Computed values

HSE06 predicts that interstitial O near the interface of orthorhombic HfO2(100) on amorphous SiO2 (6.2 Å into the amorphous SiO2 from interface 2, bonded to 2 Si at charge 0, bonded to 2 Si at charge -2) (remark: one site in one model; shallow levels aren't counted; its depth differs with its charge) has a lowest-formation-energy charge state at the VBM of orthorhombic HfO<sub>2</sub> of 0.00 e and a stable charge q for E<sub>F</sub> at the CBM of orthorhombic HfO<sub>2</sub> of -2 e.